Simulation summary

Formula  Space group  Functional  Formation energy [eV atom⁻¹]
rhombohedral Ca₂LaBiO₆  R-3  GGA-PBEsol  -2.44